DFT results

## Al4NP2As (R3m)
DFT-PBE results
remark: without LO-TO splitting
ω_max(Γ): 662 cm-1

## ordered Al0.5Ga0.5Bi (P4/mmm)
DFT-PBE results
remark: without LO-TO splitting
ω_max(Γ): 131 cm-1